Calculated properties

Q: What does LDA give for the (010) surface plane of Pt2NiCd (C2/m) (slab thickness = 5.5 Å)?
A: The WF is 5.0 eV.

Task: estimate the r²SCAN result for B6PN5 (P31m).
Answer: electron effective mass m* 0.40 mₑ

Q: What does HSE03 give for Cr2TaNbO8 (Imm2)?
A: The net magnetization is 0.5 μB per atom.

Task: estimate the PW91 result for the neutral O interstitial (O_i) in α-CsCl (Pm-3m) (32-atom supercell, Cs-rich conditions) (remark: doubtful: it includes the strain energy of another functional's geometry).
Answer: E_f 1.3 eV

Task: estimate the r²SCAN result for the (11-20) surface plane of La2SSe2 (P-6m2) (slab thickness = 7.0 Å).
Answer: CBM depth below vacuum 2.5 eV

Q: What does rev-vdW-DF2 give for a neutral Ag interstitial in Ca3Ag3P2As (P3) (27-atom cell)?
A: The computed gap between the highest occupied and lowest unoccupied levels is 0.000 eV.

Task: estimate the PBE0 result for In3Ga3AsPSb4 (Cm) (remark: doubtful: it includes the strain energy of another functional's geometry).
Answer: energy relative to the composition-weighted average of In3Ga3As2Sb4 and In3Ga3P2Sb4 in their Cm forms 2.832 meV atom⁻¹

Task: estimate the GGA-PBEsol result for Cd3In (Immm).
Answer: computed electronic band gap 0.0 eV

Q: What does r²SCAN give for P substituting for N in rock-salt TiN (Fm-3m) (1 in 16)?
A: The density of states within about 0.4 eV of the Fermi energy is 0.415 states/eV per atom.

Q: What does GGA-PBE give for Cd3Hg2ZnTe6 (P3m1)?
A: The a-axis length is 4.628 Å and the c lattice constant is 22.86 Å.

Q: What does MACE-MPA-0 (machine-learned potential) give for GaPN2O (Cm)?
A: The volume is 12 Å³/atom.

Q: What does PET-OMAD-S (machine-learned potential) give for Na4BrCl3 (Pm-3m)?
A: The volume is 23 Å³/atom.

Q: What does r²SCAN+rVV10 give for the (11-20) surface plane of NiFe (P-6m2) (slab thickness = 7.4 Å)?
A: The density of states within about 0.2 eV of the Fermi energy is 0.744 states/eV per atom, the spin polarization near the Fermi level is -59.44 % and the max. atomic spin moment ms is 3.144 μ_B.

Task: estimate the GGA-PBEsol result for CaMg7O2F12 (Pm).
Answer: energy relative to the composition-weighted average of Mg4OF6 and Ca4OF6 in their P42/nmc forms 11.35 meV atom⁻¹

Q: What does rev-vdW-DF2 give for Ga2Al2Sb3As (R3m) (remark: doubtful: it includes the strain energy of another functional's geometry)?
A: The heat of formation is -0.2 eV atom⁻¹.

Q: What does r²SCAN give for a Ta atom occupying a Ti lattice site (Ta_Ti) (site 2 of 2) in CuFeTi2O6 (R3) (1/8 substitution)?
A: The computed gap between the highest occupied and lowest unoccupied levels is 0.000 eV.